Calculated properties

When gaseous Ga2(OSiMe3)2H4 (from the crystal with space group C2/c, 2 formula units per primitive cell, hypothetical packing copied from the Al analogue) is calculated with rev-vdW-DF2, the dipole moment is 0.08 D and the mean Ga-O bond length is 1.967 Å.